Formula & Symmetry & Case & Functional & Remark & Result \\
\hline
AlCd$_2$InSb$_2$Te$_2$ & C2, no. 5 & - & r2SCAN+rVV10 & - & ΔH$_f$ -0.32 eV/atom \\
silicon(IV) sulfide & I4$_1$/a, no. 88 & wavelength: 248, thickness: 2000, diameter: 50, bias: 3, gap: HSE06, bands: semilocal & AMSET (on r2SCAN's bands) & - & μ$_e$ in the photodiode 39.7 cm²/(V s); hole drift mobility in the photodiode 31.4 cm²/(V s) \\
N$_3$Sc$_4$ & I4/mmm, no. 139 & - & DFT (r2SCAN) & - & ΔH$_f$ -1.83 eV/atom \\
GeK$_3$LiO$_4$ & Pbca, no. 61 & - & DFT (r2SCAN) & - & ρ 2.96 g/cc; energy above the lowest-energy combination of other phases 53 meV atom⁻¹; cohesive energy (E$_{coh}$) 4.02 eV/atom \\
Tl2Ni2O7 & C2 & - & strained cells' levels (r2SCAN, without spin-orbit coupling) & - & deformation potential constant E$_1$ for electrons 3.4 eV \\
AgCa$_4$Pd$_3$ (211) surface & Im$\bar{3}$m, no. 229 & - & DFT (r2SCAN) & - & surface energy γ 0.78 J/m2 \\
LuS$_3$Sb & Pnma, no. 62 & - & r2SCAN+rVV10 & - & ρ 5.36 g/cc; energy above the lowest-energy combination of other phases 17 meV atom⁻¹; cohesive energy (E$_{coh}$) 4.63 eV/atom \\
tungstia & P2/c, no. 13 & - & DFT (r2SCAN) & without LO-TO splitting & maximum zone-center phonon frequency (no LO-TO splitting) 1075 1/cm \\
BaF$_5$NW & Pna2$_1$, no. 33 & - & hybrid DFT (HSE06) & - & cell volume per atom 15.0 A^3/atom \\
MoSi$_3$Tc$_4$ & C2/m, no. 12 & - & DFT (r2SCAN) & - & shear modulus μ 103 GPa; Young's modulus 274 GPa \\
KLiBaMgP2 & Pmma & - & DFT (r2SCAN) & - & ΔH$_f$ -0.85 eV/atom \\
Al$_2$HgSb$_2$Te & Imm2, no. 44 & - & HSE06 with spin-orbit coupling & - & fraction of the CBM spin texture along a single axis (HSE06) 68 %; CB-edge spin splitting Δ$_c$ from HSE06 7 meV; E$_g$ (HSE06+SOC) 1.25 eV; proportion of spin along one axis at the top of the valence band (HSE06 functional) 98 %; spin splitting at the top of the valence band with the HSE06 hybrid functional 10 meV; HSE06 valence-band split-off energy 0.778 eV \\
CRu$_3$Ta (310) surface & Pm$\bar{3}$m, no. 221 & - & r2SCAN+rVV10 & - & work function 4.61 eV \\
Au$_4$Bi$_7$O$_{18}$Y & P1, no. 1 & - & DFT (r2SCAN) & - & magnetic moment 0.00 Bohr magnetons per atom \\
Al$_2$CoGa (011) surface & Cmcm, no. 63 & - & DFT (r2SCAN) & - & surface energy γ 1.31 J/m2 \\
Sn2Sb & R-3m & - & r2SCAN+rVV10 & - & current spin polarization P (majority minus minority) 0.00 %; RMS Fermi velocity v$_F$,rms 5.09 10⁵ m/s; lowest Drude plasma frequency in any crystal direction 1.27 eV; ρλ product 139.0 10⁻¹⁶ Ω m²; product of bulk resistivity and mean free path along the most favourable axis 132.3 10⁻¹⁶ Ω m²; ρλ along the worst axis 154.4 10⁻¹⁶ Ω m² \\
RbSbSeTe & P1, no. 1 & - & hybrid DFT (HSE06) & - & calculated energy band gap 1.37 eV \\
CoS$_4$Zn$_3$ & I$\bar{4}$2m, no. 121 & - & DFT (r2SCAN) & - & ρ 4.12 g/cc; energy above the lowest-energy combination of other phases 16 meV atom⁻¹; cohesive energy (E$_{coh}$) 3.47 eV/atom \\
Ba7SrBi4Al4O24 & P-43m & - & DFT (r2SCAN) & - & shear modulus μ 94 GPa; Young's modulus 232 GPa \\
BeS$_2$Zn & I$\bar{4}$2d, no. 122 & carriers: both & PBEsol, with the gap widened to HSE06's & - & high-frequency dielectric constant with the band gap corrected to the HSE06 value 5.1; static dielectric constant with the band gap corrected to the HSE06 value 7.8 \\
FeO$_6$Ra$_2$W & I4/mmm, no. 139 & - & r2SCAN+U & - & bulk modulus B 127 GPa \\
Al$_2$C$_2$W & P$\bar{6}$m2, no. 187 & - & DFT (r2SCAN) & - & bulk modulus B 205 GPa \\
Li3InP2 & I-42d & (110) surface & DFT (r2SCAN) & - & surface energy γ 0.71 J/m2 \\
Cu$_2$GeS$_3$TeZn & Cm, no. 8 & - & DFT (r2SCAN) & - & bulk modulus B 73 GPa \\
CuIn$_5$K$_4$Se$_{10}$ & P$\bar{1}$, no. 2 & - & r2SCAN+rVV10 & - & ρ 4.68 g/cc; energy above the lowest-energy combination of other phases 40 meV atom⁻¹; cohesive energy (E$_{coh}$) 3.36 eV/atom \\
ordered ZnSe$_{0.25}$S$_{0.75}$ & R3m, no. 160 & temperature: 300, mass of: Se, mass: 32.1 & Boltzmann equation in the hybrid HSE06, with Se's mass set to 32.1 & - & average lattice thermal conductivity at 300 K from the Boltzmann transport equation (HSE06, mass of one element changed) 27.86 W/(m·K); largest eigenvalue of the κ$_l$ tensor at 300 K (Peierls–Boltzmann equation, HSE06, mass of one species rescaled) 28.15 W/(m·K); HSE06 Boltzmann-transport lattice thermal conductivity κ$_l$ along the poorest-conducting direction at 300 K after mass substitution on one element 27.29 W/(m·K); ratio of maximum to minimum directional lattice thermal conductivity at 300 K from the Boltzmann transport equation with HSE06 and a modified atomic mass for one element 1.03; mean lattice thermal conductivity κ$_l$ at 300 K from HSE06 Boltzmann transport, with all elements monoisotopic and one assigned a different mass 30.16 W/(m·K); average fractional linewidth Γ/ω at T = 300 K from the HSE06 phonon BTE with a fictitious mass for one atomic species 1.90 % \\
O$_7$TiV$_2$ & Pna2$_1$, no. 33 & - & r2SCAN+U & - & cell volume per atom 15.5 A^3/atom \\
AlBa$_3$Sb$_3$ & Cmce, no. 64 & - & HSE06 with spin-orbit coupling where it matters, at 300 K & - & HSE06 electron DOS mass 0.56 mₑ \\
indium digermanate (110) surface & Fd$\bar{3}$m, no. 227 & - & DFT (r2SCAN) & - & surface energy γ 2.11 J/m2 \\
B$_2$NiO$_6$Zr & R$\bar{3}$, no. 148 & - & r2SCAN+U & - & shear modulus μ 83 GPa; Young's modulus 214 GPa \\
BeIn2S4 & Fd-3m & - & hybrid DFT (HSE06) & - & p-type Fermi surface complexity factor calculated with the HSE06 hybrid functional 17.4; m$_h$* in the lightest direction (HSE06) 1.54 mₑ; largest principal hole effective mass (HSE06) 1.54 mₑ; smallest HSE06-calculated vertical energy distance from the hole band to the next band near the VB edge 0.00 eV; assured HSE06 complexity factor for holes 1.9; assured hole density-of-states effective mass (HSE06) 2.58 mₑ \\
ZnWN2 & R3m & temperature: 300 & DFT (r2SCAN) & - & Γ$_{4ph}$/Γ$_{total}$ of heat-carrying phonons at 300 K (r2SCAN, BTE) 11.0 %; Λ at κ$_{cum}$/κ$_L$ = 0.5 (r2SCAN phonon BTE, 300 K) 40.4 nm \\